Computed values

formula; symmetry; case; method; remark; result
Ge5Si2C; Pm; neutral fluorine interstitial (F_i), 32-atom supercell; DFT-HSE06; -; density of states N(E) averaged over approximately EF ± 0.4 eV 0.110 states/eV per atom
Ti2Sn3Se10; P-1; bismuth dopant on a selenium site (BiSe) (site 2 of 5), 1 out of 20; r²SCAN+D3(BJ); -; density of states N(E) averaged over approximately EF ± 0.4 eV 0.200 states/eV per atom
TiVW4N6; Pm; neutral carbon interstitial (C_i), 24-atom supercell; rev-vdW-DF2; -; density of states N(E) averaged over approximately EF ± 0.4 eV 0.380 states/eV per atom
rhombohedral Ni3C; -; oxygen dopant on a carbon site (OC), 1 out of 8; DFT-r2SCAN; -; density of states N(E) averaged over approximately EF ± 0.4 eV 0.621 states/eV per atom
AgAl7; Fm-3m; Sn substituting for Al (next to 2 Ag and 10 Al), 1 in 28; r²SCAN+D3(BJ); -; density of states N(E) averaged over approximately EF ± 0.4 eV 0.315 states/eV per atom
TiVMo2O6; R3; niobium dopant on a titanium site (Nb_Ti), 1 out of 4; DFT-r2SCAN; doubtful: the cells may differ in a second way, such as a distortion that only some of them made, so their differences needn't come from the stated change; "density of states N(E) averaged over approximately EF ± 0.4 eV 0.186 states/eV per atom; spin polarization around the Fermi energy -1.11 %"
NbMoAs2; Pc; -; DFT-PBEsol; -; "density of states N(E) averaged over approximately EF ± 0.4 eV 0.505 states/eV per atom; Voigt–Reuss–Hill shear modulus 101.0 GPa; Hill-averaged Young's modulus 257.2 GPa; Poisson's ratio (Voigt–Reuss–Hill average) 0.274; polycrystalline longitudinal sound velocity 6.159 km/s; speed of sound (shear waves, polycrystal) 3.437 km/s"
MoCoP; Pnma; neutral Mo vacancy, 24-atom cell; DFT-PBEsol; -; density of states N(E) averaged over approximately EF ± 0.4 eV 0.732 states/eV per atom
Pt5GaBi; P4/mmm; -; N12; -; density of states N(E) averaged over approximately EF ± 0.4 eV 0.431 states/eV per atom
ordered FeGa0.25Al0.75; Pmmm; zinc dopant on an iron site (ZnFe) (next to 6 Al and 2 Ga), with 12.5% zinc; BEEF-vdW; -; "density of states N(E) averaged over approximately EF ± 0.4 eV 0.940 states/eV per atom; spin polarization around the Fermi energy -36.67 %; net spin magnetic moment per cell 2.635 Bohr magnetons; maximum spin magnetic moment on a single atom 0.757 Bohr magnetons"
D022 TaPd3; I4/mmm; Sn substituting for Pd (site 2 of 2), 1 in 27; r²SCAN+D3(BJ)+SOC; -; density of states N(E) averaged over approximately EF ± 0.4 eV 0.443 states/eV per atom
Sr4Mg3; Cmmm; -; TM; -; density of states N(E) averaged over approximately EF ± 0.4 eV 1.103 states/eV per atom